DFT results

Bi6O12W (R-3) / DFT (r2SCAN) / density 9.19 g/cm³ / energy above competing phases 13 meV/atom / cohesive energy 4.47 eV/atom
GeLa3Mo3NaO16 (P-4) / hybrid DFT (HSE06) / density 5.30 g/cm³ / energy above competing phases -7 meV/atom